Computed values

We ran DFT (r2SCAN) on Fe4Ga in I4/m and found that its average Fe Bader charge is 0.02 e and its average Ga Bader charge is -0.08 e.